First-principles data

Compound & Space group & Case & Theory & Remark & Calculated band gap [eV] & experimental value \\
\hline
CdSiCl$_6$ & R$\bar{3}$ & - & DD-r2SCANH & - & 4.68 & - \\
BaNiPdP$_4$ & I$\bar{4}$m2 & -1.5% [100] uniaxial strain, lateral dimensions fixed & HSEsol & - & 0.00 & - \\
MgBeZn4S6 & Cm & +1% uniaxial strain along [100] & evGW0@r2SCAN & - & 4.41 & - \\
C$_8$H$_{10}$N$_2$O$_6$ & P1 & - & M11 & - & 9.75 & - \\
monoclinic HfO$_2$ & P2$_1$/c & biaxially strained by -2.25% in the (001) plane, cell otherwise fixed & GW (G0W0 from PBE) & - & 5.72 & unstrained HfO2 (monoclinic, P21/c): band gap 5.8 eV \\
Ge & Im-3m & - & r2SCAN meta-GGA & - & 0.00 & - \\
KCuIn$_2$Se$_4$ & I$\bar{4}$2m & - & HSEsol & - & 0.68 & - \\
SrGeCl6 & R-3m & - & HSE06 hybrid DFT & doubtful: it relaxed to a cell whose proportions differ from the given one's by over 8% & 3.52 & - \\
MgSn$_5$O$_6$ & P4mm & -2% biaxial strain parallel to (001) & r2SCAN meta-GGA & - & 0.23 & - \\
MnFePd$_2$ & I4/mmm & - & r2SCAN meta-GGA & not the ground state & 0.00 & - \\
Zn$_{2}$MnSrBaAs$_{2}$O$_{2}$ & I4mm, No. 107 & - & HSE06 hybrid DFT & - & 0.00 & - \\
Pt$_7$Co & Fm$\bar{3}$m & in the unit cell of Ru$_7$Co & DFT (PBEsol) & - & 0.00 & - \\
MgVF$_6$ & P4/mmm & 67% unlike-species pairs, P4/mmm ordering & DFT (PBEsol) & - & 0.00 & - \\
CdZnTe2 & P-4m2 & +3% uniaxial strain along [110], other dimensions held & HSE06 hybrid DFT & - & 1.59 & - \\
orthorhombic BaSi$_2$ & - & +2.4% biaxial strain parallel to (100) & evGW@r2SCAN & - & 1.54 & unstrained BaSi2 (Pnma): band gap 1.3 eV \\
LaNaK$_{2}$F$_{6}$ & I4/m & -0.75% biaxial strain in the (001) plane & vdW-DF3-opt1 & - & 6.07 & - \\